Calculated properties

According to PBEsol, PdPtSn8 (space group C222, #21) has a cell volume per atom of 23.5 Å³ per atom.